Computed values

## MgSn(SO₄)₂ in C2/m
DFT (r2SCAN) results
electron DOS mass mde: 2.5 m_0
electron effective density of states (Nc) at 300 K: 9.8e+19 cm⁻³
energy separation between the two lowest conduction bands: 0.68 eV
mh: 2.2 m_0
hole density-of-states effective mass: 3.8 m_0
effective density of states in the valence band at 300 K: 1.9e+20 cm⁻³

## Sr8As3PBr4 in R-3m
r²SCAN+rVV10 results
electron DOS mass mde: 1.0 m_0
electron effective density of states (Nc) at 300 K: 2.6e+19 cm⁻³
energy separation between the two lowest conduction bands: 0.00 eV
mh: 2.8 m_0
hole density-of-states effective mass: 4.2 m_0
effective density of states in the valence band at 300 K: 2.2e+20 cm⁻³

## Rb₄RuO₄ in C2/m
DFT (r2SCAN) results
electron DOS mass mde: 12 m_0
electron effective density of states (Nc) at 300 K: 1.1e+21 cm⁻³
gap to the next-higher conduction band in the same spin channel: 0.67 eV
mh: 42 m_0
hole density-of-states effective mass: 16 m_0
effective density of states in the valence band at 300 K: 1.7e+21 cm⁻³

## SrSnSe₂ in P4/mmm
r²SCAN+rVV10 results
electron DOS mass mde: 0.25 m_0
electron effective density of states (Nc) at 300 K: 3.1e+18 cm⁻³
energy separation between the two lowest conduction bands: 0.24 eV
mh: 0.058 m_0
hole density-of-states effective mass: 0.078 m_0
effective density of states in the valence band at 300 K: 5.5e+17 cm⁻³

## KNiPdBr₆ in C2
r²SCAN+U+rVV10 results
electron DOS mass mde: 8.9 m_0
electron effective density of states (Nc) at 300 K: 6.6e+20 cm⁻³
gap to the next-higher conduction band in the same spin channel: 0.12 eV
mh: 4.0 m_0
hole density-of-states effective mass: 4.1 m_0
effective density of states in the valence band at 300 K: 2.1e+20 cm⁻³

## WO3 in P212121
DFT (r2SCAN) results
electron DOS mass mde: 1.6 m_0
electron effective density of states (Nc) at 300 K: 5.1e+19 cm⁻³
energy separation between the two lowest conduction bands: 0.00 eV
mh: 3.0 m_0
hole density-of-states effective mass: 5.8 m_0
effective density of states in the valence band at 300 K: 3.5e+20 cm⁻³

## BaCr₄Sb₂O₁₂ in I4/m
r²SCAN+U results
electron DOS mass mde: 5.7 m_0
electron effective density of states (Nc) at 300 K: 3.4e+20 cm⁻³
gap to the next-higher conduction band in the same spin channel: 0.00 eV
mh: 11 m_0
hole density-of-states effective mass: 12 m_0
effective density of states in the valence band at 300 K: 1.1e+21 cm⁻³

## HP-RbB₃O₅
DFT (r2SCAN) results
electron DOS mass mde: 0.57 m_0
electron effective density of states (Nc) at 300 K: 1.1e+19 cm⁻³
energy separation between the two lowest conduction bands: 0.93 eV
mh: 4.3 m_0
hole density-of-states effective mass: 5.3 m_0
effective density of states in the valence band at 300 K: 3e+20 cm⁻³

## Cs₂NaNbF₆ in Fm3̄m
DFT (r2SCAN) results
electron DOS mass mde: 11 m_0
electron effective density of states (Nc) at 300 K: 9e+20 cm⁻³
gap to the next-higher conduction band in the same spin channel: 0.93 eV
hole density-of-states effective mass: 47 m_0
effective density of states in the valence band at 300 K: 8.1e+21 cm⁻³
energy separation to the next valence band of the same spin: 0.00 eV

## Ni₂V₄O₉ in Cc
r²SCAN+U results
electron DOS mass mde: 7.7 m_0
electron effective density of states (Nc) at 300 K: 5.4e+20 cm⁻³
gap to the next-higher conduction band in the same spin channel: 0.00 eV
energy distance to the bottom of the conduction band of opposite spin: 0.97 eV
mh: 9.7 m_0
hole density-of-states effective mass: 8.9 m_0

## C11H8AgN5O3 in P-1
r²SCAN+rVV10 results
electron DOS mass mde: 8.0 m_0
electron effective density of states (Nc) at 300 K: 5.7e+20 cm⁻³
energy separation between the two lowest conduction bands: 0.14 eV
mh: 37 m_0
hole density-of-states effective mass: 12 m_0
effective density of states in the valence band at 300 K: 1e+21 cm⁻³

## CsHgAl₂I₈ in P3̄
r²SCAN+rVV10 results
electron DOS mass mde: 3.5 m_0
electron effective density of states (Nc) at 300 K: 1.6e+20 cm⁻³
gap to the next-higher conduction band in the same spin channel: 2.40 eV
mh: 3.2 m_0
hole density-of-states effective mass: 6.3 m_0
effective density of states in the valence band at 300 K: 4e+20 cm⁻³

## TlDy₂CuS₄ in Cmcm
DFT (r2SCAN) results
electron DOS mass mde: 1.0 m_0
electron effective density of states (Nc) at 300 K: 2.6e+19 cm⁻³
energy separation between the two lowest conduction bands: 0.00 eV
mh: 0.96 m_0
hole density-of-states effective mass: 1.1 m_0
effective density of states in the valence band at 300 K: 2.9e+19 cm⁻³

## Ba2YCoO5 in P21
r²SCAN+U results
electron DOS mass mde: 13 m_0
electron effective density of states (Nc) at 300 K: 1.1e+21 cm⁻³
gap to the next-higher conduction band in the same spin channel: 0.00 eV
mh: 25 m_0
hole density-of-states effective mass: 17 m_0
effective density of states in the valence band at 300 K: 1.8e+21 cm⁻³

## alamosite (PbSiO₃)
DFT (r2SCAN) results
electron DOS mass mde: 1.7 m_0
electron effective density of states (Nc) at 300 K: 5.8e+19 cm⁻³
energy separation between the two lowest conduction bands: 0.00 eV
mh: 2.8 m_0
hole density-of-states effective mass: 4.6 m_0
effective density of states in the valence band at 300 K: 2.5e+20 cm⁻³

## Cr(SO₄)F in P1̄
r²SCAN+U results
electron DOS mass mde: 6.7 m_0
electron effective density of states (Nc) at 300 K: 4.3e+20 cm⁻³
gap to the next-higher conduction band in the same spin channel: 0.01 eV
mh: 7.1 m_0
hole density-of-states effective mass: 10 m_0
effective density of states in the valence band at 300 K: 8e+20 cm⁻³

## Ac₂TcO₅ in I4/m
DFT (r2SCAN) results
electron DOS mass mde: 6.7 m_0
electron effective density of states (Nc) at 300 K: 4.4e+20 cm⁻³
energy separation between the two lowest conduction bands: 0.41 eV
mh: 4.7 m_0
hole density-of-states effective mass: 14 m_0
effective density of states in the valence band at 300 K: 1.3e+21 cm⁻³

## K2NiF4-type La₂NiO₄
r²SCAN+U results
electron DOS mass mde: 0.59 m_0
electron effective density of states (Nc) at 300 K: 1.1e+19 cm⁻³
gap to the next-higher conduction band in the same spin channel: 1.22 eV
mh: 1.0 m_0
hole density-of-states effective mass: 2.9 m_0
effective density of states in the valence band at 300 K: 1.3e+20 cm⁻³

## HgCd(SeCN)₄ in I4̄
DFT (r2SCAN) results
electron DOS mass mde: 1.2 m_0
electron effective density of states (Nc) at 300 K: 3.4e+19 cm⁻³
energy separation between the two lowest conduction bands: 1.78 eV
mh: 7.1 m_0
hole density-of-states effective mass: 11 m_0
effective density of states in the valence band at 300 K: 9.1e+20 cm⁻³

## Pb2SeI2 in R-3m
r²SCAN+rVV10 results
electron DOS mass mde: 0.34 m_0
electron effective density of states (Nc) at 300 K: 5e+18 cm⁻³
energy separation between the two lowest conduction bands: 0.99 eV
mh: 0.44 m_0
hole density-of-states effective mass: 0.42 m_0
effective density of states in the valence band at 300 K: 6.9e+18 cm⁻³

## Li₃Mg₅GeSb₃ in R3m
DFT (r2SCAN) results
electron DOS mass mde: 0.70 m_0
electron effective density of states (Nc) at 300 K: 1.5e+19 cm⁻³
energy separation between the two lowest conduction bands: 0.39 eV
mh: 0.62 m_0
hole density-of-states effective mass: 1.4 m_0
effective density of states in the valence band at 300 K: 4.2e+19 cm⁻³

## RbCrI3 in C2/c
r²SCAN+U+rVV10 results
electron DOS mass mde: 5.0 m_0
electron effective density of states (Nc) at 300 K: 2.8e+20 cm⁻³
gap to the next-higher conduction band in the same spin channel: 0.00 eV
energy distance to the bottom of the conduction band of opposite spin: 0.02 eV
mh: 5.6 m_0
hole density-of-states effective mass: 4.6 m_0

## KCdSbBr6 in P312
r²SCAN+rVV10 results
electron DOS mass mde: 1.6 m_0
electron effective density of states (Nc) at 300 K: 5.2e+19 cm⁻³
energy separation between the two lowest conduction bands: 0.31 eV
mh: 4.5 m_0
hole density-of-states effective mass: 8.7 m_0
effective density of states in the valence band at 300 K: 6.5e+20 cm⁻³

## Mg₃BN₃ in P4/mmm
DFT (r2SCAN) results
electron DOS mass mde: 0.33 m_0
electron effective density of states (Nc) at 300 K: 4.7e+18 cm⁻³
energy separation between the two lowest conduction bands: 3.94 eV
mh: 0.97 m_0
hole density-of-states effective mass: 7.2 m_0
effective density of states in the valence band at 300 K: 4.9e+20 cm⁻³

## Li₃CeS₃ in R3̄
DFT (r2SCAN) results
electron DOS mass mde: 23 m_0
electron effective density of states (Nc) at 300 K: 2.7e+21 cm⁻³
gap to the next-higher conduction band in the same spin channel: 0.00 eV
energy distance to the bottom of the conduction band of opposite spin: 0.52 eV
mh: 42 m_0
hole density-of-states effective mass: 13 m_0

## Pb₄P₆N₁₂S in I4̄3m
DFT (r2SCAN) results
electron DOS mass mde: 0.80 m_0
electron effective density of states (Nc) at 300 K: 1.8e+19 cm⁻³
energy separation between the two lowest conduction bands: 0.00 eV
mh: 3.8 m_0
hole density-of-states effective mass: 8.6 m_0
effective density of states in the valence band at 300 K: 6.3e+20 cm⁻³

## AgCrO₄ in P2₁/c
r²SCAN+rVV10 results
electron DOS mass mde: 3.4 m_0
electron effective density of states (Nc) at 300 K: 1.6e+20 cm⁻³
gap to the next-higher conduction band in the same spin channel: 0.16 eV
mh: 5.6 m_0
hole density-of-states effective mass: 7.8 m_0
effective density of states in the valence band at 300 K: 5.5e+20 cm⁻³

## Li₂LaTcN₄ in Pmn2₁
DFT (r2SCAN) results
electron DOS mass mde: 6.2 m_0
electron effective density of states (Nc) at 300 K: 3.9e+20 cm⁻³
energy separation between the two lowest conduction bands: 0.00 eV
mh: 1.4 m_0
hole density-of-states effective mass: 1.8 m_0
effective density of states in the valence band at 300 K: 6.3e+19 cm⁻³

## NaMo₂(PO₄)₃ in C2
r²SCAN+U results
electron DOS mass mde: 5.4 m_0
electron effective density of states (Nc) at 300 K: 3.1e+20 cm⁻³
gap to the next-higher conduction band in the same spin channel: 0.02 eV
mh: 33 m_0
hole density-of-states effective mass: 14 m_0
effective density of states in the valence band at 300 K: 1.3e+21 cm⁻³

## RbFeSbF₆ in P1
r²SCAN+U results
electron DOS mass mde: 1.9 m_0
electron effective density of states (Nc) at 300 K: 6.5e+19 cm⁻³
gap to the next-higher conduction band in the same spin channel: 0.17 eV
energy distance to the bottom of the conduction band of opposite spin: 0.11 eV
hole density-of-states effective mass: 23 m_0
effective density of states in the valence band at 300 K: 2.8e+21 cm⁻³

## (C10H10N2I)(PF6) in C2/m
r²SCAN+rVV10 results
electron DOS mass mde: 6.9 m_0
electron effective density of states (Nc) at 300 K: 4.5e+20 cm⁻³
energy separation between the two lowest conduction bands: 0.12 eV
mh: 1.8 m_0
hole density-of-states effective mass: 3.5 m_0
effective density of states in the valence band at 300 K: 1.7e+20 cm⁻³

## C₁₃H₁₀ClFO₃S₂ in P1̄
r²SCAN+rVV10 results
electron DOS mass mde: 3.8 m_0
electron effective density of states (Nc) at 300 K: 1.8e+20 cm⁻³
energy separation between the two lowest conduction bands: 0.28 eV
mh: 10 m_0
hole density-of-states effective mass: 8.4 m_0
effective density of states in the valence band at 300 K: 6.1e+20 cm⁻³